Computed values

Formula; Space group; Functional; Result
In3Ca5; I4/mcm; r2SCAN; "resistivity times mean free path along worst axis 36.0 ×10⁻¹⁶ Ω m²; spin polarisation of current -17 %"
MgPd4; I4/m; r2SCAN; resistivity times mean free path along worst axis 16.1 ×10⁻¹⁶ Ω m²